Calculated properties

| Formula | Space group | System | Theory | Distance between the slab's top and bottom atomic planes, not counting H [Å] | Smallest separation between two non-hydrogen atoms [Å] |
|---|---|---|---|---|---|
| alpha-Sn (311) | Fd-3m | H-terminated 7.9 Å slab | DFT-r2SCAN | 7.609 | 2.813 |
| Ge2Si3 | C2/c | (001) surface, 15.5 Å film, hydrogen-capped | DFT-HSE06 | 14.91 | 2.333 |
| Ge4Si (001) | I4_1/amd | H-terminated 14.0 Å slab | DFT-HSE06 | 12.53 | 2.414 |
| SiGe (100) | C2 | H-terminated 7.9 Å slab | DFT-HSE06 | 7.158 | 2.337 |
| 4H-Ge (10-11) | P6_3/mmc | H-terminated 10.9 Å slab | DFT-PBEsol | 10.60 | 2.435 |
| Sn3Ge2Si | I-4m2 | (100) surface, 4.3 Å film, hydrogen-capped | DFT-r2SCAN | 2.144 | 2.578 |
| Ge3Si | Pmm2 | (010) surface, 13.0 Å film, hydrogen-capped | DFT-HSE06 | 10.54 | 2.370 |
| SnGe (10-10) | P6_3mc | H-terminated 3.7 Å slab | DFT-r2SCAN | 2.468 | 2.616 |
| Sn3GeSi2 (010) | Cm | H-terminated 8.5 Å slab | DFT-r2SCAN | 6.574 | 2.385 |
| GeSi3 (001) | Pmmn | H-terminated 16.4 Å slab | DFT-HSE06 | 15.04 | 2.344 |
| SiSn (001) | Fmmm | H-terminated 11.0 Å slab | DFT-r2SCAN | 9.141 | 2.425 |
| SnGe5 (100) | Cmc2_1 | H-terminated 12.3 Å slab | DFT-r2SCAN | 10.37 | 2.428 |
| Sn2GeSi (10-10) | P-3m1 | H-terminated 7.3 Å slab | DFT-r2SCAN | 5.202 | 2.398 |
| GeSi2 (110) | I4_1/amd | H-terminated 12.4 Å slab | DFT-HSE06 | 11.02 | 2.338 |
| Ge2Si (110) | Cmc2_1 | H-terminated 11.8 Å slab | DFT-HSE06 | 9.774 | 2.385 |
| Si2GeSn (100) | Fmm2 | H-terminated 12.1 Å slab | DFT-r2SCAN | 10.32 | 2.344 |
| Si | P21/m | (100) surface, 14.2 Å film, hydrogen-capped | DFT-HSE06 | 13.36 | 2.313 |
| SnGe4 | I41/a | (101) surface, 9.9 Å film, hydrogen-capped | DFT-r2SCAN | 9.246 | 2.435 |